Computed values

Q: What does r²SCAN+U give for Cs4Pb3PuBr12 in C2/m?
A: The nearest neighbours (Pu–Br) is 2.98 Å, the nearest neighbours (Pb–Br) is 2.99 Å and the nearest neighbours (Cs–Br) is 3.58 Å.

Q: What does r²SCAN+rVV10 give for C14H12N2O4Pb in P-1?
A: The nearest neighbours (N–H) is 1.01 Å, the nearest neighbours (H–C) is 1.08 Å, the nearest neighbours (C–O) is 1.25 Å, the nearest neighbours (N–C) is 1.38 Å, the nearest neighbours (C–C) is 1.39 Å and the nearest neighbours (Pb–O) is 2.44 Å.